Computed values

H-covered Si(001)-2×1, strained by +1.5% in its plane, neutral N atom on Si's site, 2.44 nm² cell / rev-vdW-DF2//r²SCAN+rVV10 (remark: r2SCAN+rVV10 missed its lab check; includes a rearrangement of the surface; the dopant has lost some of that site's bonds) / segregation energy to the 2nd atomic layer from the 9th (negative = energetically favored): -0.89 eV
amorphous indium gallium oxide with an atomic In:Ga ratio of 1:5, O atom (neighbours Ga at 1.84 Å (which has 4 O), Ga at 1.88 Å (5 O), Ga at 2.07 Å (5 O)), sample 1, generated by quenching, no defect introduced, smeared by 1 eV, energy axis anchored to the peak position measured for ZnO / r²SCAN with a full core hole (remark: such values missed their lab check; a learned potential made the glass) / oxygen K-edge XAS onset (0.25 Mb cross-section threshold): 532.66 eV / O K-edge XAS intensity-weighted average energy (IWAE, 528–548 eV): 538.93 eV / 1st peak energy in O K-XANES (of 4 peaks): 534.3 eV / energy position of oxygen K-edge XANES peak 2 of 4: 536.2 eV / oxygen K-edge NEXAFS peak position (3rd peak out of 4): 539.8 eV / location of the 4th of 4 maxima in the O K-edge absorption cross-section: 544.9 eV